Calculated properties

LuNi2TaO6 in R3 by HSE06 hybrid DFT → magnetic moment 0.00 μB/atom
SnFeMn in #62 by HSE06 hybrid DFT → magnetic moment 2.28 μB/atom